First-principles data

reduced-density amorphous InGaZnO₄ (ρ = 5.24 g cm⁻³), In atom (neighbours O at 2.05, 2.09, 2.13, 2.16 and 2.27 Å; nearest metal Ga at 2.88 Å; 3.35 Å from the defect) at an O vacancy holding two H (charge +1; as two H on metals; the missing O was bonded to 2 Ga and 2 Zn; nearest metals Ga at 1.8 Å, Zn at 2.1 Å, Ga at 2.7 Å, Zn at 3.0 Å and Zn at 3.6 Å) by HSE06 on r²SCAN geometries (remark: a learned potential made the glass; the structure isn't a minimum in HSE06; this method's Ga and In couplings were 30 to 70% too small in two measured radicals; the isotropic part lacks core polarization; this form is never the stable one in HSE06) -> isotropic ¹¹⁵In hyperfine coupling -32.7 MHz, principal ¹¹⁵In hyperfine value (smallest in size) -31.5 MHz, principal ¹¹⁵In hyperfine value (middle in size) -32.1 MHz, principal ¹¹⁵In hyperfine value (largest in size) -34.4 MHz
a-In–Ga–Zn–O with cation ratio In:Ga:Zn = 3:1:1, In atom (neighbours O at 2.06, 2.08, 2.16, 2.18 and 2.25 Å; nearest metal In at 3.09 Å; 2.36 Å from the defect) at an O vacancy (charge +1; the missing O was bonded to 2 In, 1 Ga and 1 Zn; nearest metals Ga at 1.9 Å, In at 2.4 Å, In at 2.5 Å, Zn at 2.5 Å and In at 3.6 Å) by r2SCAN (remark: not checked against measurements; a learned potential made the glass; it may ionize in a larger cell; this method's Ga and In couplings were 30 to 70% too small in two measured radicals; the isotropic part lacks core polarization; this form is never the stable one in HSE06) -> isotropic ¹¹⁵In hyperfine coupling 297 MHz, principal ¹¹⁵In hyperfine value (smallest in size) 288 MHz, principal ¹¹⁵In hyperfine value (middle in size) 288 MHz, principal ¹¹⁵In hyperfine value (largest in size) 314 MHz
amorphous InZnO_x (In/Zn = 1/2), In atom (neighbours O at 2.06, 2.07, 2.08 and 2.09 Å; H at 1.96 Å; nearest metal Zn at 2.85 Å; 1.96 Å from the defect) at interstitial H (charge 0; as H on metal; nearest metals Zn at 1.7 Å, In at 2.0 Å, Zn at 2.3 Å, In at 2.8 Å and In at 2.9 Å) by LAK on r²SCAN geometries (remark: a learned potential made the glass; the structure isn't a minimum in HSE06; the isotropic part lacks core polarization; this form is never the stable one in HSE06) -> isotropic ¹¹⁵In hyperfine coupling -183 MHz, principal ¹¹⁵In hyperfine value (smallest in size) -152 MHz, principal ¹¹⁵In hyperfine value (middle in size) -192 MHz, principal ¹¹⁵In hyperfine value (largest in size) -204 MHz
a-In–Ga–Zn–O with cation ratio In:Ga:Zn = 2:3:1, In atom (neighbours O at 2.12, 2.14, 2.23 and 2.36 Å; H at 2.03 Å; nearest metal Ga at 2.90 Å; 1.84 Å from the defect) at an O vacancy holding one H (charge 0; as H on metal; the missing O was bonded to 1 In and 2 Ga; nearest metals In at 1.8 Å, Ga at 1.9 Å, Ga at 2.4 Å, Zn at 2.8 Å and In at 3.0 Å) by r2SCAN (remark: not checked against measurements; a learned potential made the glass; this method's Ga and In couplings were 30 to 70% too small in two measured radicals; the isotropic part lacks core polarization; this form is never the stable one in HSE06) -> isotropic ¹¹⁵In hyperfine coupling 1030 MHz, principal ¹¹⁵In hyperfine value (smallest in size) 986 MHz, principal ¹¹⁵In hyperfine value (middle in size) 997 MHz, principal ¹¹⁵In hyperfine value (largest in size) 1108 MHz